LAK on r²SCAN geometries gives an O atom (bonded to 2 In and 1 Ga; 1.78 Å from the defect) at interstitial H (charge +1; as a hydroxyl; nearest metals In at 2.6 Å, In at 2.6 Å, In at 2.9 Å, Ga at 3.1 Å and In at 3.1 Å) in a-InGaZnO₄ at a low density of 5.24 g/cm³ (remark: such values missed their lab check; a learned potential made the glass) a quadrupole coupling C_Q of ¹⁷O of 3.23 MHz.